r2SCAN+rVV10 predicts that cubic Si(110) with an orthorhombic Sr$_2$Ta$_2$O$_7$(010) overlayer, coincidence cell 2 has a work per unit area to separate the interface into two free surfaces of 1.23 J/m², a shortest interfacial contact distance of 1.78 Å and a dipole-induced potential shift at the interface of -1.38 eV.